Simulation summary

Within AM05, a neutral missing sulfur atom (site 2 of 2) in Zn3SSeTe (#6) (24-atom supercell, referenced to the pure elements) (remark: doubtful: it includes the strain energy of another functional's geometry) is found to have a formation energy of 3.62 eV.
Within r²SCAN+rVV10, Cr substituting for Mo (site 2 of 3) in TiMo3S2Se6 (P3m1) (1 in 12) is found to have a lattice constant a of 3.305 Å, a lattice constant c of 25.65 Å, a mean distance from the doped site to its 6 nearest neighbours of 2.453 Å and a change in volume per atom of -0.450 %.
Au2Ag (I41/amd) was studied in DFT-HSE06, where its density of states within about 0.4 eV of the Fermi level equals 0.258 states/eV per atom.
Within r²SCAN+D4+SOC, the (100) surface of AlBaSiF (#129) (t_film = 12.6 Å) is found to have an electron affinity of 3.17 eV.
Within r²SCAN+SOC, the (001) surface of Mo2TaTi (#63) (t_film = 6.7 Å) is found to have a calculated band gap of 0.00 eV.
Within PET-OMat-S (machine-learned potential), a potassium-on-cesium substitution in cesium octafluororhenate(VII) (#129) (1 out of 4) is found to have a substitution energy of 0.33 eV.
The (11-20) surface of Pd4Sc2LaMg (#166) (t_film = 9.1 Å) was studied in DFT-PBEsol, where its work function equals 3.61 eV.
A sodium-on-titanium substitution in Ni3Sn-type InTi3 (dopant: Na, 16.7%) was studied in DFT-r2SCAN, where its density of states within about 0.4 eV of the Fermi level equals 1.234 states/eV per atom.